First-principles data

Formula & Symmetry & Case & Functional & Remark & Result \\
\hline
Lu3AgO6 & P2/m & - & r²SCAN & doubtful & static dielectric constant 22.2 \\
Nb-Ni-Al compound Nb2NiAl8 & P4/mmm & - & r²SCAN & - & formation energy per atom -0.37 eV/atom \\
Au-Cu compound Au3Cu & I4/mmm & -1.2% biaxial strain parallel to (100) & PBEsol & without LO-TO splitting & ω_max(Γ) 169 1/cm \\
bismuth aluminum fluoride (BiAlF6) & R-3 & - & PET-MAD-S 1.6 (machine-learned potential) & doubtful: it relaxed to a cell whose proportions differ from the given one's by over 8% & C44 40.00 GPa; isotropic Poisson ratio (VRH) 0.125; longitudinal wave velocity of the polycrystalline aggregate 3.063 km s⁻¹; transverse wave speed cT in a polycrystalline solid 2.005 km s⁻¹; θD from elastic constants 273.6 K \\
half-Heusler TiPtGe & F-43m & - & PBEsol on HSE06 bands + SOC & - & hole mobility μh at 300 K (averaged over directions) 85.84 cm²/(V s); hole mobility parallel to the applied stress at 300 K 85.84 cm²/(V s); mean hole mobility transverse to the applied stress at 300 K 85.84 cm²/(V s) \\
ordered GaP0.6Sb0.4 & I-4m2 & - & BEEF-vdW & - & formation energy per atom -0.26 eV/atom \\
cesium rubidium lithium bromide (CsRbLi2Br4) & Amm2 & - & rSCAN & doubtful & directional harmonic mean hole mass ⟨1/mh*⟩⁻¹ 1.343 mₑ \\
Al2As2BiGa & Cm & - & r²SCAN & - & average nearest-neighbor distance at the 4-coordinate Bi site 2.703 Å \\
indium gallium aluminum arsenide (In3Ga2Al2As7) & R3m & - & MS-PBEl & - & me* 0.04 mₑ \\
hafnium zirconium ruthenium antimonide (HfZrRu2Sb2) & P-4m2 & -1.2% [110] uniaxial strain & r²SCAN & - & V/N 20.7 Å³/atom \\
La2NCl & R-3m & on the lattice of La2CCl & HSE03+SOC & - & calculated band gap 0.00 eV \\
As2Fe8PSb & Imm2 & - & rev-vdW-DF2 & doubtful: it includes the strain energy of another functional's geometry & formation energy per atom -0.06 eV/atom \\
La4Pt4MgCd & C2/m & - & r²SCAN & - & mean bond length at the Mg site for 4-fold coordination 2.752 Å; mean bond length at the Cd site for 4-fold coordination 2.892 Å \\
silver nickel phosphide (AgNiP) & P4/nmm & - & PBEsol+DMFT & - & max. long-lived d moment (PM state) 0.078 μB; maximum short-time (τ = 0) d-shell moment 1.003 μB; ratio of the quasiparticle effective mass to the band mass 1.180 \\
titanium zirconium tungsten nitride (TiZrWN3) & P-6 & - & MACE-MPA-0 (machine-learned potential) & - & C44 75.64 GPa; isotropic Poisson ratio (VRH) 0.333; longitudinal wave velocity of the polycrystalline aggregate 6.873 km s⁻¹; transverse wave speed cT in a polycrystalline solid 3.443 km s⁻¹; θD from elastic constants 525.4 K \\
Ca-La-Cu-Ga compound CaLaCuGa & F-43m & - & PET-MAD-S 1.6 (machine-learned potential) & - & formation energy per atom -0.35 eV/atom \\